At the r²SCAN+rVV10 level, an adsorbed Hf monomer at a type-B step (triangular microfacet) on Pd(111) (remark: this method missed its lab check on metal adatoms; the adatom is metastable, as it's lower once it enters or rearranges the surface; the slab's magnetism may be an artefact) shows an E<sub>ads</sub> at the step foot (vs. free atom, negative = bound) of -9.024 eV.

At the LDA on PBEsol geometries level, amorphous Ni30Al45O25 (melt-quenched) (remark: its elements have begun to separate, so it may depend on the cell's size; a learned potential made the glass) shows a DOS(E<sub>F</sub>) of 0.30 states/(eV atom).

According to DFT-HSE06, the Y<sub>Al</sub>–Y<sub>Al</sub> pair in α-Al<sub>2</sub>O<sub>3</sub> (charge +1, spin 1/2, about C1 symmetry, nucleus: Y with 8 O at 2.07 to 3.00 Å, part of the defect, 4.12 Å from the atom with the most spin) (remark: the isotropic part lacks core polarization) has a ⁸⁹Y Fermi contact coupling a<sub>iso</sub> of -11.5 MHz and a ⁸⁹Y dipolar hyperfine coupling constant T (A∥ = A<sub>iso</sub> + 2T) of -4.35 MHz.

At the binary-encounter-Bethe (BEB) theory on G0W0 levels//ωB97X-D3(BJ) level, gaseous Cu(acac)2 (name: bis(acetylacetonato)copper) (remark: not checked against measurements) shows an electron-impact total ionization cross section (TICS) at 10 eV of 0.510 Å², an electron-impact total ionization cross section (TICS) at 12 eV of 1.62 Å², an electron-impact total ionization cross section (TICS) at 15 eV of 4.36 Å², an electron-impact total ionization cross section (TICS) at 20 eV of 11.2 Å², an electron-impact total ionization cross section (TICS) at 30 eV of 21.7 Å² and an electron-impact total ionization cross section (TICS) at 50 eV of 31.3 Å².

According to LAK on r²SCAN geometries, MgZnO<sub>2</sub>, Pmc2₁ phase, with 6.25% of Zn replaced by Al (1.3 × 10^21 cm^-3) (ordered alloy, periodically repeated neutral dopants, lattice constants fixed at the undoped r2SCAN values, no SOC) (remark: not checked against measurements) has a Fermi energy measured from the bottom of the conduction band of 1.077 eV.

At the LAK on r²SCAN geometries level, a Zn atom (bonded to 4 O; 3.77 Å from the defect) at interstitial H (charge +1; as a hydroxyl; nearest metals Zn at 2.3 Å, Zn at 2.4 Å, In at 2.5 Å, Zn at 2.5 Å and Zn at 2.6 Å) in amorphous In-Zn-O with In:Zn = 1:2 (remark: such values missed their lab check; a learned potential made the glass) shows a ⁶⁷Zn quadrupolar coupling constant C_Q of 32.4 MHz.

At the PBEsol ΔSCF on r²SCAN+rVV10 geometries level, a C atom (bonded to 3 H and In; C-In 2.20 Å) of intact adsorbed (3-dimethylaminopropyl)dimethylindium on OH-terminated amorphous InGaZnO<sub>4</sub> (6.9 OH nm⁻²) (areal coverage of 0.86 per square nanometer) (remark: not checked against measurements; one small patch, and a learned potential made the glass; the surface is metastable, as it has a lower form; partly dissociated, with a bond stretched by over 18%; a bond of the surface opens) shows a core-level C 1s binding-energy shift (relative to C bonded to 3 H and In in gaseous InMe2(dmp)) of -0.46 eV.

According to r²SCAN+rVV10, the etch step (*Ge)GeBr3 + HCl(g) → *GeH + GeBr3Cl(g) (HCl breaking the last Ge-Ge back bond; once the site has reacted with 2 Br2) on bromine-passivated Ge(100)-2×1 surface with one bromine atom on each dimer atom (simulation box with 1.28 nm² in-plane area) (remark: this method missed its lab check on barriers; a barrierless path may exist; a higher saddle may lie on the way; includes the strain of a crowded layer; may include the relief of strain in an etched pit; other bonds change too; the saddle covers only a later part of the step; the saddle covers only part of the step) has an E(TS) − E(adsorbed products) of 2.15 eV.

According to r²SCAN+rVV10, a surface Al atom (bonded to F and 3 N; 1.7 Å below the adsorbate-free surface's top heavy atom; one of 2 alike) beside intact adsorbed SiCl4 on AlN(0001) with 3/4 ML of F (1 ML = one per top-layer Al atom) (areal coverage of 1.00 per square nanometer) (remark: the slab has an unscreened polarization field; at best metastable, as a reacted form is lower; a bond of the surface opens) has an Al–F bond length of 1.65 Å, a shortest Al–N bond length of 1.89 Å and a largest bond length d(Al–N) of 1.91 Å.

At the r²SCAN on HSE06 geometries level, the B<sub>Si</sub>–Te<sub>Si</sub> pair in c-Si (charge 0, spin 1/2, about Cs symmetry, nucleus: Si with 3 Si at 2.34 Å and 1 Te at 2.64 Å, 4.21 Å from the atom with the most spin) (remark: the cell is far too small for this state; sensitive to the k-mesh) shows a net spin within the atom's Voronoi cell of 0.070 electrons.

According to HISS + one-dimensional multiphonon theory with HSE06 coupling, an Ag<sub>Zn</sub> center in sphalerite (ZnS) (N↑ − N↓ equivalent to 2 μB at q = +1 and 1 μB at q = 0) (remark: such values missed their lab check badly, and real capture can be far faster) has a direct non-radiative multiphonon capture cross-section for holes at 300 K, defect initially in charge state 0 of 8.2e-15 cm².

According to DFT (LDA), Ruddlesden-Popper Sr4Ti3O10 with 4 Ba for Sr in 2 formula units (lowest arrangement found, stress-free, space group I4/mmm, the ideal Ruddlesden-Popper cell's axes a ≤ b, single domain at 0 K and fixed strain) (remark: the same calculation in r2SCAN+rVV10 missed its lab check; a very soft mode makes the permittivity uncertain along one axis; functionals disagree over twofold along one direction; functionals disagree on whether it's polar) has a mean static relative permittivity of 451, an a-axis static dielectric constant of 660, a total (electronic + ionic) dielectric constant along b of 660 and a zero-frequency relative permittivity for E ∥ c of 41.4.

According to rev-vdW-DF2, an ordered monolayer of the thiol C12H26S (R-SH → RS* + ½ H2, R = dodecyl) on bare Al(111) (4.15 molecules per nm², 2 per cell) (remark: this kind of calculation missed its lab check; such tilts were far too large) has an average chain tilt angle with respect to the surface normal of 42 deg.

At the r²SCAN+rVV10 on rescaled r²SCAN geometries level, C trapped at a vacancy of Ni in NiSi (Pnma) (remark: not checked against measurements) shows a log₁₀ c<sub>v</sub> for 50% C trapping at 100 °C (c<sub>v</sub> in vacancies per host atom) of -25.7, a log₁₀ c<sub>v</sub> for 50% C trapping at 400 °C (c<sub>v</sub> in vacancies per host atom) of -14.2 and a log₁₀ c<sub>v</sub> for 50% C trapping at 800 °C (c<sub>v</sub> in vacancies per host atom) of -8.9.

According to LAK on r²SCAN geometries, an O atom (bonded to 4 In; 2.93 Å from the defect) at an O vacancy holding two H (charge 0; as two H on metals; the missing O was bonded to 3 In; nearest metals In at 2.0 Å, In at 2.3 Å, In at 2.5 Å, Zn at 2.9 Å and In at 3.4 Å) in amorphous In-Zn oxide (In:Zn = 5:1) (remark: such values missed their lab check; a learned potential made the glass; the sign means little, as η is near 1) has a nuclear quadrupole coupling constant C_Q of ¹⁷O of 1.44 MHz.

At the RPBE level, S GB diffusion in fcc Ir (along the Σ3(111)[1-10] STGB) (remark: the same calculation in r2SCAN missed its lab check; the defect probably lies lower away from the boundary) shows a segregation energy from the energetically most favorable site in bulk iridium (negative if exothermic) of -0.19 eV.

At the DFT-r2SCAN level, a Ga dangling bond (back-bonds to two As and one O) near Al<sub>2</sub>O<sub>3</sub> on In<sub>0.5</sub>Ga<sub>0.5</sub>As(001) with a cation-terminated surface (0.5 Å into the In0.5Ga0.5As from interface 1, the upper cation-terminated (001) face of In0.5Ga0.5As against Al2O3, total charge 0, reaction: Ga• + HF → Ga-F + H) (remark: one path at one site in one model; the released atom ends up bonded, not free; an end point may not be fully relaxed; the path dips below its start; the reactants have a lower arrangement; not checked against measurements) shows a relative energy of the initial state (zero: separated neutral dangling bond and HF gas molecule) of -0.43 eV.

According to TASK on r²SCAN geometries, α-Ga<sub>2</sub>O<sub>3</sub>:Zr (R-3c) with 1.56% of Ga replaced by Zr (6.5 × 10^20 cm^-3) (periodic neutral impurities, r2SCAN lattice of the undoped host, spin-orbit coupling neglected) (remark: not checked against measurements) has a free-electron-to-donor ratio n/N<sub>D</sub> of 1.

According to binary-encounter-Bethe (BEB) theory on G0W0 levels//ωB97X-D3(BJ), gaseous HfCl2(OEt) (name: dichloro(ethoxo)hafnium) (remark: not checked against measurements) has an electron-impact total ionization cross section (TICS) at 8 eV of 0.112 Å², an electron-impact total ionization cross section (TICS) at 10 eV of 0.440 Å², an electron-impact total ionization cross section (TICS) at 12 eV of 0.826 Å², an electron-impact total ionization cross section (TICS) at 15 eV of 3.22 Å², an electron-impact total ionization cross section (TICS) at 20 eV of 7.59 Å² and an electron-impact total ionization cross section (TICS) at 30 eV of 13.4 Å².

At the rev-vdW-DF2 level, the transition state for diffusion of F into the Al-terminated θ-CuAl2(001) surface (the most weakly bound atom of an adsorbed layer of 9.6 F atoms/nm² (7 per cell), with the others left on the surface, between its most stable site on the surface and that up to 2.15 Å deep) (remark: the layer reconstructs the surface, and other reconstructions may be lower; a whole plane shifted sideways, so it may depend on the slab's size; the saddle leads to a state with a displaced host atom) shows a maximum host-atom displacement induced by all F atoms in the cell of 2.34 Å and a host-lattice strain energy per cell due to all F atoms of 3.58 eV.

According to DFT-r2SCAN, an O atom (bonded to 2 In, 1 Ga and 1 Zn; 2.94 Å from the defect) at interstitial H (charge -1; as a hydroxyl; nearest metals Zn at 2.5 Å, Zn at 2.8 Å, In at 2.8 Å, In at 2.8 Å and Zn at 2.8 Å) in amorphous oxide with a metal composition of In:Ga:Zn = 5:1:3 (remark: not checked against measurements; a learned potential made the glass; it may ionize in a larger cell; metals trap two of the electrons, and in HSE06 such forms are almost never as stable as charge +1; includes a lasting rearrangement of the glass; without the cell's charged background, about 0.2 eV higher per unit of positive charge; with the core hole its sign may differ) has an O 1s binding energy shift in the initial-state approximation, relative to the O mean in the pristine film of 0.53 eV and an O 1s BE shift (initial state only, same atom, defective minus pristine) of -0.27 eV.

According to ωB97M-V//ωB97X-D3(BJ), the gas-phase oxygen transfer WCp2 + N2O → WOCp2 + N2 (remark: this method missed its lab check on transition metals' reaction enthalpies; strong spin-orbit coupling is left out) has a reaction enthalpy ΔH<sub>r</sub> (298 K) of -426.1 kJ mol⁻¹, a Gibbs free energy change for the reaction at 100 °C and 1 bar of -423.8 kJ mol⁻¹, a Gibbs free energy change for the reaction at 200 °C and 1 bar of -423.6 kJ mol⁻¹, a Gibbs free energy change for the reaction at 300 °C and 1 bar of -423.5 kJ mol⁻¹ and a Gibbs free energy change for the reaction at 400 °C and 1 bar of -423.4 kJ mol⁻¹.

At the DFT-r2SCAN level, Lu-doped InGaZnO<sub>4</sub> (R3m, 11.1% of Zn sites substituted, 1.4×10²¹ cm⁻³) (Ga/Zn layer-ordered crystal, periodic neutral dopants, pristine r2SCAN cell, no SOC) (remark: not checked against measurements) shows a Fermi energy measured from the bottom of the conduction band of 1.319 eV.

At the rev-vdW-DF2 level, the band of the symmetric Rh-Al stretch of Al bonded to two C and three Rh (mixed with the motion of the slab's own bonds; one mode per cell) at the reacting site before the step Cl* + AlMe2* → AlMe2Cl (earlier: AlMe2Cl monomer dissociates at its bond to Cl) on clean Rh(111) surface (computational cell 1.0 nm² in area) (remark: such values missed their lab check in r2SCAN+rVV10) shows a harmonic frequency ω of 296 cm^-1.

At the LC-ωPBE-D3(BJ)/SMD//B3LYP-D4 level, NH<sub>3</sub>-facilitated water attack on cluster-modeled SiGe (Si(OH)<sub>3</sub>-GeH<sub>3</sub>) with Si-Ge bond rupture in an aqueous medium (1 M etchant, 3 more waters treated explicitly, associative channel) (remark: this method missed its lab check; ωB97M-V's barriers for Ge and SiGe are far above those from measured etch rates) shows a Δ‡G at 25 °C (greatest increase from the reactants or any preceding local minimum) of 62.3 kJ mol⁻¹ and a log10 of the per-bond transition state theory rate in s⁻¹ at 25 °C in 1 M etchant of 1.9.

At the RPBE + harmonic transition-state theory on rescaled rev-vdW-DF2 geometries and vibrations level, outward diffusion of H at the Si/Ti-terminated Ti5Si3(0001) surface (the most weakly bound atom of an adsorbed layer of 10.4 H atoms/nm² (5 per cell), with the others left on the surface, from its most stable site 2.15 to 4.3 Å deep to that up to 2.15 Å deep, no tunneling) (remark: not checked against measurements) shows a log₁₀ k (T = 200 °C, k in s⁻¹) of 9.1, a log₁₀ k (T = 300 °C, k in s⁻¹) of 9.8 and a log₁₀ k (T = 400 °C, k in s⁻¹) of 10.2.

According to LAK on r²SCAN geometries, an O atom (bonded to 2 In and 1 Ga; 2.80 Å from the defect) at an O vacancy holding one H (charge +1; as H on metal; the missing O was bonded to 1 In, 1 Ga and 1 Zn; nearest metals Ga at 1.9 Å, Zn at 2.2 Å, Zn at 2.7 Å, In at 3.0 Å and Ga at 3.7 Å) in amorphous In-Ga-Zn oxide (In:Ga:Zn = 2:1:2) (remark: such values missed their lab check; a learned potential made the glass) has a nuclear quadrupole coupling constant C_Q of ¹⁷O of 5.26 MHz.

According to rev-vdW-DF2, an ordered monolayer of the silanetriol C11H24O3Si (O-H* + R-Si(OH)3 → O-Si(OH)2R* + H2O, R = undec-10-enyl) on β-Si<sub>3</sub>N<sub>4</sub>(0001) substrate with 6.0 OH sites/nm² and 6.0 NH sites/nm² (coverage 4 molecules nm⁻², 2 per surface cell) (remark: this kind of calculation missed its lab check; the silanes aren't cross-linked) has a monolayer thickness (top atom of the uncoated surface to top atom of the molecules, excluding H) of 14.3 Å.

At the DFT-PBEsol level, Ag on Pt's site at the 1/2⟨110⟩ edge dislocation in Pt (Fm-3m) (Burgers vector 1/2⟨110⟩, line along ⟨112⟩, glide plane (111), one defect per 9.6 Å of line) shows a nearest-neighbor distance of Ag in the bulk of 2.78 Å and a Löwdin atomic charge on Ag (bulk) of 0.44 e.

At the optB88-vdW on rev-vdW-DF2 geometries level, an ordered monolayer of C6H6O (R-OH → RO* + ½ H2, R = phenyl) on bare Au(111) surface (coverage 3.92 molecules nm⁻², 2 per surface cell) (remark: this kind of calculation missed its lab check; such changes were mostly too negative; noisy by about 0.05 eV; without the herringbone reconstruction) shows a work function shift ΔΦ on coating of -0.58 eV.

According to HSE06 ΔSCF on r²SCAN+rVV10 geometries, a surface Hf atom (bonded to 3 O and 3 F, and to S of the adsorbate; 2.7 Å below the adsorbate-free surface's top heavy atom) beside intact adsorbed H2S on F/a-HfO<sub>2</sub> at 6.7 F atoms nm⁻² (areal coverage of 0.84 per square nanometer) (remark: its lab check passed, but had no case like this; one small patch, and a learned potential made the glass; the surface is metastable, as it has a lower form; less sure for a transition metal in a compound) has a Hf 4f7/2 core-level shift with respect to the substrate line of 0.71 eV.

According to ωB97M-V/C-PCM//B3LYP-D4, the aqueous cleavage of the Ge-H bond of Ge(GeH3)3-H (a cluster model of germanium) by F⁻ with NH4⁺ (1 M pre-complexed etchant, +3 explicit H2O, direct reaction, no adduct formed) (remark: this method missed its lab check; ωB97M-V's barriers for Ge and SiGe are far above those from measured etch rates) has a Δ‡G at 25 °C (greatest increase from the reactants or any preceding local minimum) of 158.8 kJ mol⁻¹ and a common logarithm of the transition-state theory (TST) rate per bond per second with 1 molar pre-associated etchant at 25 °C of -15.0.